Simulation summary

## alpha-GeTe in R3m, W incorporated on the Ge sublattice, in the growth that favours it most, with chemical potentials relative to the elements of -0.17 eV for W and 0 eV for Ge
r2SCAN+rVV10 with HSE06 band edges results
remark: not checked against measurements
formation energy (charge +4, Fermi level at VBM): 2.69 eV
formation energy (charge +1, Fermi level at VBM): 2.07 eV
formation energy ΔEf with the Fermi level at the center of the bandgap: 2.43 eV

## Ge-I, W in an interstitial position, in the growth that favours it most, with chemical potentials relative to the elements of 0 eV for W
r2SCAN with HSE06 band edges results
remark: an unsure finite-size correction; a lower state may be missing; not checked against measurements
formation energy (charge +1, Fermi level at VBM): 4.84 eV
formation energy (charge 0, Fermi level at VBM): 5.29 eV
formation energy (charge -1, Fermi level at VBM): 6.37 eV
formation energy ΔEf with the Fermi level at the center of the bandgap: 5.22 eV

## zinc-blende GeSi in F-43m, Ca on Ge's site, in the growth that favours it most, with chemical potentials relative to the elements of -1.65 eV for Ca and 0 eV for Ge
r2SCAN with HSE06 band edges results
remark: not converged with the cell's size; not checked against measurements
formation energy (charge 0, Fermi level at VBM): 4.63 eV
formation energy (charge -1, Fermi level at VBM): 5.04 eV
formation energy (charge -2, Fermi level at VBM): 5.72 eV
formation energy ΔEf with the Fermi level at the center of the bandgap: 4.49 eV

## 4H-SiC in P63mc, interstitial Pd, in the growth that favours it most, with chemical potentials relative to the elements of -0.73 eV for Pd
r2SCAN with HSE06 band edges results
remark: a lower state may be missing; the defect may not keep this charge in a larger cell; an unsure finite-size correction; not checked against measurements
formation energy (charge +3, Fermi level at VBM): 7.14 eV

## cubic CaF2, Si incorporated on the Ca sublattice, in the growth that favours it most, with chemical potentials relative to the elements of 0 eV for Si and -4 eV for Ca
r2SCAN with HSE06 band edges results
remark: not checked against measurements
formation energy (charge +2, Fermi level at VBM): -8.80 eV
formation energy (charge +1, Fermi level at VBM): -1.77 eV
formation energy (charge 0, Fermi level at VBM): 3.37 eV
formation energy (charge -1, Fermi level at VBM): 11.16 eV
formation energy ΔEf with the Fermi level at the center of the bandgap: 0.64 eV

## β-Ga2O3 in C2/m, As on Ga's site, on the 4i site with 6 O neighbours at a mean 2.00 Å, in the growth that favours it most, with chemical potentials relative to the elements of -0.93 eV for As and -2.99 eV for Ga
r2SCAN with HSE06 band edges results
remark: not checked against measurements
formation energy (charge +2, Fermi level at VBM): -3.96 eV
formation energy (charge +1, Fermi level at VBM): -0.92 eV
formation energy (charge 0, Fermi level at VBM): 1.77 eV
formation energy ΔEf with the Fermi level at the center of the bandgap: 0.23 eV

## B-Ta2O5 in C2/c, interstitial Al, in the growth that favours it most, with chemical potentials relative to the elements of -2 eV for Al
r2SCAN with HSE06 band edges + a polaron self-interaction correction results
remark: a lower state may be missing; not checked against measurements
formation energy (charge +2, Fermi level at VBM): -6.69 eV

## Zn2SnO4 in P4122, Er on Zn's site, on the 4c site with 4 O neighbours at a mean 1.99 Å, in the growth that favours it most, with chemical potentials relative to the elements of -5.7 eV for Er and -0.48 eV for Zn
r2SCAN with HSE06 band edges + a hydrogenic model with r2SCAN's band mass results
remark: the guest's 4f shell is frozen; not checked against measurements
formation energy (charge 0, Fermi level at VBM): 1.38 eV

## monoclinic YAl3N4 in Cm, W incorporated on the Al sublattice, an ordered alloy, on the 2a site with 4 N neighbours at a mean 1.96 Å, in the growth that favours it most, with chemical potentials relative to the elements of 0 eV for W and -2.17 eV for Al
r2SCAN with HSE06 band edges results
remark: the host itself is unstable; the chemical potentials are unsure; not checked against measurements
formation energy (charge +2, Fermi level at VBM): -3.05 eV
formation energy (charge +1, Fermi level at VBM): -0.42 eV
formation energy (charge -1, Fermi level at VBM): 5.55 eV
formation energy (charge -2, Fermi level at VBM): 9.37 eV
formation energy ΔEf with the Fermi level at the center of the bandgap: 0.66 eV

## bixbyite Dy2O3, B incorporated on the O sublattice, with chemical potentials relative to the elements of 0 eV for B and 0 eV for O
r2SCAN with HSE06 band edges results
remark: an unsure finite-size correction; the guest's 4f shell is frozen; not checked against measurements
formation energy (charge +5, Fermi level at VBM): -7.52 eV
formation energy (charge +4, Fermi level at VBM): -5.06 eV

## HfZrO4 in Cmmm, interstitial As, with the pure elements as reservoirs
hybrid DFT (HSE06) results
remark: a lower state may be missing; an unsure finite-size correction; not checked against measurements
formation energy (charge +5, Fermi level at VBM): -9.12 eV

## tungstenite (WS2) in P63/mmc, Ce incorporated on the W sublattice, in the growth that favours it most, with chemical potentials relative to the elements of -6.04 eV for Ce and -2.54 eV for W
r2SCAN+rVV10 with HSE06 band edges results
remark: not converged with the cell's size; a lower state may be missing; not checked against measurements
formation energy (charge 0, Fermi level at VBM): 4.33 eV